Calculated properties

Task: estimate the r2SCAN meta-GGA result for a (0001)-oriented trigonal MgPdUO<sub>6</sub> surface in P312.
Answer: ionization energy 8.02 eV

Q: What does r2SCAN meta-GGA give for trigonal Zr<sub>14</sub>Nb<sub>3</sub>C<sub>16</sub>O<sub>2</sub> in P-3m1?
A: The computed band gap is 0.00 eV.